Formula	Case	Functional	Remark	Incorporation energy per Ce dopant from fluorite-structure CeO2, with monoclinic ZrO2 as by-product [eV per Ce]	Doping-induced change in the vacuum level difference (dopant-side surface minus opposite surface) [eV]
a free-standing (101) film of 6 cation layers cut from tetragonal (P42/nmc) ZrO2	indexed on a 3.6 × 3.6 × 5.2 Å cell, bare, doped with 1 Ce for Zr per 45 Å² cell, dopants in the outermost cation layer	PBEsol on r²SCAN+rVV10 geometries	not checked against measurements	-0.656	-0.33